Computed values

Task: estimate the LDA result for Mg4Ga2AsPN8 in Pm.
Answer: mean electron effective mass 0.28 m_e

Q: What does PBEsol give for CaSn5Te6 in C2/m?
A: The mean electron effective mass is 0.12 m_e.

Task: estimate the PBEsol result for Ag2Ga2S3Te in C2.
Answer: mean electron effective mass 0.10 m_e

Task: estimate the BEEF-vdW result for K2CaZnF6 in Fm-3m.
Answer: mean electron effective mass 0.57 m_e

Q: What does r2SCAN+D4 give for ZnInAsSe in R3m?
A: The mean electron effective mass is 0.06 m_e.

Task: estimate the r2SCAN+D3(BJ) result for Sr2H3Br in P-3m1.
Answer: mean electron effective mass 0.50 m_e

Task: estimate the PBEsol result for Al4AsSb3 in P3m1 (remark: doubtful: the gap is so narrow that the bands may be inverted).
Answer: mean electron effective mass 0.10 m_e

Q: What does r2SCAN give for silver aluminium telluride in P-4m2?
A: The mean electron effective mass is 0.14 m_e.

Task: estimate the r2SCAN result for NaTaO2 in P63/mmc.
Answer: mean electron effective mass 1.15 m_e

Q: What does r2SCAN+rVV10+SOC give for PbHg2ZnTe4 in Pmm2 (remark: doubtful: the gap is so narrow that the bands may be inverted)?
A: The mean electron effective mass is 0.17 m_e.

Task: estimate the PBEsol result for BaMgCu2V2O8 in P-3 (remark: doubtful).
Answer: mean electron effective mass 5.84 m_e

Q: What does optB88-vdW give for WMo3Te8 in Imm2 (remark: doubtful)?
A: The mean electron effective mass is 0.53 m_e.